compound; space group; method; result
Fe₄VSe₅; P2₁/m; r2SCAN+rVV10; formation energy per atom -0.47 eV/atom
V2W2O9; R-3c; HSE; "largest atomic magnetic moment 1.47 μB; μ0M 0.00 T; magnetic energy difference ΔE = E_other − EFM (lowest-energy other order) -63 meV per magnetic atom"